Calculated properties

## gaseous TeCl(OtBu), name: (tert-butoxo)chlorotellurium
binary-encounter-Bethe (BEB) theory on Hartree-Fock orbitals with an ωB97M-V threshold results
remark: not checked against measurements
total ionisation cross section σ_ion for 70 eV electrons: 19.3 Å²
total ionisation cross section σ_ion for 100 eV electrons: 18.7 Å²
total ionisation cross section σ_ion for 200 eV electrons: 14.7 Å²
total ionisation cross section σ_ion for 500 eV electrons: 8.54 Å²
total ionisation cross section σ_ion for 1000 eV electrons: 5.16 Å²

## gaseous SiI4, name: silicon tetraiodide
binary-encounter-Bethe (BEB) theory on G0W0 levels//ωB97X-D3(BJ) results
remark: not checked against measurements
total ionisation cross section σ_ion for 70 eV electrons: 24.5 Å²
total ionisation cross section σ_ion for 100 eV electrons: 22.2 Å²
total ionisation cross section σ_ion for 200 eV electrons: 15.9 Å²
total ionisation cross section σ_ion for 500 eV electrons: 8.62 Å²
total ionisation cross section σ_ion for 1000 eV electrons: 5.05 Å²

## gaseous Si(NH2)(NMe2), name: amido(dimethylamido)silicon
binary-encounter-Bethe (BEB) theory on G0W0 levels//ωB97X-D3(BJ) results
remark: not checked against measurements
total ionisation cross section σ_ion for 70 eV electrons: 15.0 Å²
total ionisation cross section σ_ion for 100 eV electrons: 14.4 Å²
total ionisation cross section σ_ion for 200 eV electrons: 11.2 Å²
total ionisation cross section σ_ion for 500 eV electrons: 6.48 Å²
total ionisation cross section σ_ion for 1000 eV electrons: 3.90 Å²

## gaseous TiCl2(OH), name: dichloro(hydroxo)titanium
binary-encounter-Bethe (BEB) theory on G0W0 levels//ωB97X-D3(BJ) results
remark: not checked against measurements
total ionisation cross section σ_ion for 70 eV electrons: 12.4 Å²
total ionisation cross section σ_ion for 100 eV electrons: 12.1 Å²
total ionisation cross section σ_ion for 200 eV electrons: 9.70 Å²
total ionisation cross section σ_ion for 500 eV electrons: 5.75 Å²
total ionisation cross section σ_ion for 1000 eV electrons: 3.50 Å²

## gaseous CuCl(NCMe), name: (acetonitrile)chlorocopper
binary-encounter-Bethe (BEB) theory on G0W0 levels//ωB97X-D3(BJ) results
remark: not checked against measurements
total ionisation cross section σ_ion for 70 eV electrons: 13.0 Å²
total ionisation cross section σ_ion for 100 eV electrons: 13.3 Å²
total ionisation cross section σ_ion for 200 eV electrons: 11.6 Å²
total ionisation cross section σ_ion for 500 eV electrons: 7.58 Å²
total ionisation cross section σ_ion for 1000 eV electrons: 4.83 Å²

## gaseous IrCl(CO)3, name: tricarbonylchloroiridium
binary-encounter-Bethe (BEB) theory on G0W0 levels//ωB97X-D3(BJ) results
remark: not checked against measurements
total ionisation cross section σ_ion for 70 eV electrons: 18.5 Å²
total ionisation cross section σ_ion for 100 eV electrons: 18.3 Å²
total ionisation cross section σ_ion for 200 eV electrons: 15.1 Å²
total ionisation cross section σ_ion for 500 eV electrons: 9.13 Å²
total ionisation cross section σ_ion for 1000 eV electrons: 5.61 Å²

## gaseous 1-C4H8, name: 1-butene
binary-encounter-Bethe (BEB) theory on G0W0 levels//ωB97X-D3(BJ) results
remark: not checked against measurements
total ionisation cross section σ_ion for 70 eV electrons: 11.2 Å²
total ionisation cross section σ_ion for 100 eV electrons: 10.8 Å²
total ionisation cross section σ_ion for 200 eV electrons: 8.50 Å²
total ionisation cross section σ_ion for 500 eV electrons: 4.94 Å²
total ionisation cross section σ_ion for 1000 eV electrons: 2.98 Å²

## gaseous CoEt(CO)4, name: tetracarbonyl(ethyl)cobalt
binary-encounter-Bethe (BEB) theory on G0W0 levels//ωB97X-D3(BJ) results
remark: not checked against measurements
total ionisation cross section σ_ion for 70 eV electrons: 21.0 Å²
total ionisation cross section σ_ion for 100 eV electrons: 21.6 Å²
total ionisation cross section σ_ion for 200 eV electrons: 18.7 Å²
total ionisation cross section σ_ion for 500 eV electrons: 11.9 Å²
total ionisation cross section σ_ion for 1000 eV electrons: 7.44 Å²

## gaseous NbCl4(SMe), name: tetrachloro(methanethiolato)niobium
binary-encounter-Bethe (BEB) theory on G0W0 levels//ωB97X-D3(BJ) results
remark: not checked against measurements
total ionisation cross section σ_ion for 70 eV electrons: 25.3 Å²
total ionisation cross section σ_ion for 100 eV electrons: 24.2 Å²
total ionisation cross section σ_ion for 200 eV electrons: 18.6 Å²
total ionisation cross section σ_ion for 500 eV electrons: 10.6 Å²
total ionisation cross section σ_ion for 1000 eV electrons: 6.36 Å²

## gaseous Al(allyl)3, name: tris(allyl)aluminium
binary-encounter-Bethe (BEB) theory on G0W0 levels//ωB97X-D3(BJ) results
remark: not checked against measurements
total ionisation cross section σ_ion for 70 eV electrons: 28.1 Å²
total ionisation cross section σ_ion for 100 eV electrons: 26.8 Å²
total ionisation cross section σ_ion for 200 eV electrons: 20.8 Å²
total ionisation cross section σ_ion for 500 eV electrons: 11.9 Å²
total ionisation cross section σ_ion for 1000 eV electrons: 7.18 Å²

## gaseous Se(NH2)(NEtMe), name: amido(ethylmethylamido)selenium
binary-encounter-Bethe (BEB) theory on G0W0 levels//ωB97X-D3(BJ) results
remark: not checked against measurements
total ionisation cross section σ_ion for 70 eV electrons: 19.0 Å²
total ionisation cross section σ_ion for 100 eV electrons: 18.3 Å²
total ionisation cross section σ_ion for 200 eV electrons: 14.2 Å²
total ionisation cross section σ_ion for 500 eV electrons: 8.23 Å²
total ionisation cross section σ_ion for 1000 eV electrons: 4.96 Å²

## gaseous Sn(OMe)3, name: trimethoxotin
binary-encounter-Bethe (BEB) theory on G0W0 levels//ωB97X-D3(BJ) results
remark: not checked against measurements
total ionisation cross section σ_ion for 70 eV electrons: 18.6 Å²
total ionisation cross section σ_ion for 100 eV electrons: 18.3 Å²
total ionisation cross section σ_ion for 200 eV electrons: 14.8 Å²
total ionisation cross section σ_ion for 500 eV electrons: 8.82 Å²
total ionisation cross section σ_ion for 1000 eV electrons: 5.38 Å²

## gaseous MoCl3I, name: trichloroiodomolybdenum
binary-encounter-Bethe (BEB) theory on G0W0 levels//ωB97X-D3(BJ) results
remark: not checked against measurements
total ionisation cross section σ_ion for 70 eV electrons: 20.4 Å²
total ionisation cross section σ_ion for 100 eV electrons: 19.3 Å²
total ionisation cross section σ_ion for 200 eV electrons: 14.7 Å²
total ionisation cross section σ_ion for 500 eV electrons: 8.39 Å²
total ionisation cross section σ_ion for 1000 eV electrons: 5.02 Å²

## gaseous SnMe2F, name: fluorodimethyltin
binary-encounter-Bethe (BEB) theory on G0W0 levels//ωB97X-D3(BJ) results
remark: not checked against measurements
total ionisation cross section σ_ion for 70 eV electrons: 11.5 Å²
total ionisation cross section σ_ion for 100 eV electrons: 11.1 Å²
total ionisation cross section σ_ion for 200 eV electrons: 8.84 Å²
total ionisation cross section σ_ion for 500 eV electrons: 5.20 Å²
total ionisation cross section σ_ion for 1000 eV electrons: 3.16 Å²

## gaseous SiH(SH), name: hydrido(sulfanyl)silicon
binary-encounter-Bethe (BEB) theory on G0W0 levels//ωB97X-D3(BJ) results
remark: not checked against measurements
total ionisation cross section σ_ion for 70 eV electrons: 8.48 Å²
total ionisation cross section σ_ion for 100 eV electrons: 7.76 Å²
total ionisation cross section σ_ion for 200 eV electrons: 5.63 Å²
total ionisation cross section σ_ion for 500 eV electrons: 3.08 Å²
total ionisation cross section σ_ion for 1000 eV electrons: 1.81 Å²

## gaseous Rh(OAc)2, name: bis(acetato)rhodium
binary-encounter-Bethe (BEB) theory on G0W0 levels//ωB97X-D3(BJ) results
remark: not checked against measurements
total ionisation cross section σ_ion for 70 eV electrons: 21.7 Å²
total ionisation cross section σ_ion for 100 eV electrons: 21.8 Å²
total ionisation cross section σ_ion for 200 eV electrons: 18.3 Å²
total ionisation cross section σ_ion for 500 eV electrons: 11.2 Å²
total ionisation cross section σ_ion for 1000 eV electrons: 6.95 Å²